When CsRb2MoF6 in P21/c is calculated with r2SCAN+U, the fluorine 2p occupation number per atom is 5.7 and the normalized first moment of the occupied F 2p projected density of states about the VBM is -3.98 eV.

When orthorhombic Mg₅VRh₆ in Cmmm is calculated with r2SCAN, the small-sphere absorption in water over the 400–700 nm range is 13 μm²/μm³ and the small-sphere absorption in water over the 700–1350 nm range is 5.3 μm²/μm³.

We ran r2SCAN on orthorhombic BaCu₂Si in Pmmn and found that its magnitude of CQ(Cu) is 42.5 MHz, its highest-frequency Cu NQR line is 21.3 MHz, its principal EFG component Vzz at the Si site is 0.47 ×10²¹ V/m² and its Si-site field-gradient asymmetry parameter is 0.04.

We ran r2SCAN on La2Mg3Cu2 in C2/m and found that its bulk elastic modulus is 49 GPa.